First-principles data

theta-Al2O3 in C2/m, F on O's site next to Mg on Al's site, charge +1, spin 1/2, on the O site with 3 Al at a mean 1.83 Å and the Al site with 6 O at a mean 1.93 Å, about C1 symmetry, nucleus: O with 2 Al at 1.73 Å and 1 Mg at 1.93 Å, 2.82 Å from the atom with the most spin / DD-PBE0 on HSE06 geometries (remark: HSE06, which gave the structure, may spread the hole too far) / isotropic ¹⁷O HFCC -4.82 MHz / ¹⁷O dipolar hyperfine coupling T (A∥ = a_iso + 2T) -4.12 MHz / ¹⁷O CQ 3.28 MHz / atomic spin population (Voronoi partitioning) 0.021 electrons